Computed values

Q: What does PBEsol ΔSCF on r²SCAN+rVV10 geometries give for a surface O atom (bonded to 2 Hf, and to W of the adsorbate; 0.2 Å above the adsorbate-free surface's top heavy atom) beside the adsorbed product of the step WF6 → WF5* + F* on pristine monoclinic HfO2(-111) (0.76 nm⁻² coverage) (remark: its lab check passed, but had no case like this; the product may have lower forms)?
A: The EB(O 1s) (adsorbate-free surface E_vac = 0, calibrated to one experimental line) is 536.37 eV and the oxygen 1s core-electron binding energy shift (ΔCEBE) from the same level in the substrate is 0.72 eV.

Task: estimate the rev-vdW-DF2 result for the reaction ZrHF3* + H* → ZrF3* + H2* on Al-terminated D023-ZrAl3(110) (remark: the saddle is mainly another motion than the bond's breaking).
Answer: TS Zr···H distance (bond cleavage) 2.47 Å, H–H distance at the transition state (forming bond) 0.77 Å, magnitude of the imaginary vibrational wavenumber at the saddle point, slab kept rigid 128 cm⁻¹, q_ads(TS), net Bader charge -0.89 e and ΔZPE‡ (forward) -0.01 eV